DFT results

r2SCAN ΔSCF on r2SCAN+rVV10 geometries run on hydroxylated monoclinic HfO2(-111), with 2.3 terminal OH and 2.3 bridging OH per nm², surface O atom (bonded to 3 Hf, and to Zr of the adsorbate; 1.5 Å below the adsorbate-free surface's top heavy atom) beside the adsorbed product of the step O-H* + O-Zr(NMe2)3* → (O)2Zr(NMe2)2* + HNMe2 (earlier: Zr(NMe2)4 binds at O-H and loses NMe2 as HNMe2), coverage 0.76 per nm² (remark: its lab check passed, but had no case like this; the product may have lower forms) finished: core-level O 1s binding energy (from the vacuum level of the adsorbate-free surface, calibrated to one measured line) = 535.27 eV, core-level O 1s binding-energy shift (relative to the substrate's own line) = 0.07 eV, initial-state part of the O 1s shift (relative to the substrate's own line) = 0.06 eV, final-state (screening) part of the O 1s shift (relative to the substrate's own line) = 0.01 eV
r2SCAN ΔSCF on r2SCAN+rVV10 geometries run on α-cristobalite SiO₂(101) surface with 4.9 single silanol groups per nm², surface O atom (bonded to H and Si, and to Ni of the adsorbate; 0.1 Å below the adsorbate-free surface's top heavy atom) beside the adsorbed product of the step O-H* + Ni(acac)2 → O-Ni(acac)* + Hacac, θ = 0.61 nm⁻² (remark: its lab check passed, but had no case like this; the product may have lower forms) finished: core-level O 1s binding energy (from the vacuum level of the adsorbate-free surface, calibrated to one measured line) = 539.32 eV, core-level O 1s binding-energy shift (relative to the substrate's own line) = 1.35 eV, initial-state part of the O 1s shift (relative to the substrate's own line) = 1.18 eV, final-state (screening) part of the O 1s shift (relative to the substrate's own line) = 0.17 eV
r2SCAN ΔSCF on r2SCAN+rVV10 geometries run on OH-terminated amorphous Al₂O₃ (7.2 OH nm⁻²), O atom (in a molecule with no bond to the surface; bonded to C; one of 3 alike) of intact adsorbed tricarbonyl(2,3-dimethylbutadiene)ruthenium, θ = 0.90 nm⁻² (remark: its lab check passed, but had no case like this; one small patch, and a learned potential made the glass; the surface is metastable, as it has a lower form) finished: core-level O 1s binding energy (from the vacuum level of the adsorbate-free surface, calibrated to one measured line) = 539.02 eV, core-level O 1s binding-energy shift (relative to the substrate's own line) = 2.98 eV, initial-state part of the O 1s shift (relative to the substrate's own line) = 3.08 eV, final-state (screening) part of the O 1s shift (relative to the substrate's own line) = -0.10 eV